Simulation summary

Mg_n cluster (n = 6) adsorbed on a 1T-phase PtSe2 monolayer, most stable three-dimensional or standing geometry by r2SCAN+rVV10 → shortest Mg-Mg distance in the cluster 2.82 angstrom, nearest-neighbour distance to surface Se 2.59 angstrom, cluster net spin magnetic moment from Hirshfeld analysis 0.0 μ_B, adhesion energy of the cluster to the support, without cluster relaxation energy (positive = attractive) 5.79 eV